RPBE ΔSCF on r2SCAN+rVV10 geometries predicts that a surface Mo atom (bonded to 10 Mo, and to Br and Hf of the adsorbate; level with the adsorbate-free surface's top heavy atom; one of 4 alike) beside intact adsorbed HfBr4 on bare Mo(110) (coverage 0.89 per nm²) (remark: its lab check passed, but had no case like this; partly dissociated, with a bond stretched by over 18%) has a Mo 3d5/2 BE (vs. E_F, one-point calibration to experiment) of 227.64 eV and a Mo 3d5/2 binding energy shift relative to the substrate peak of -0.26 eV.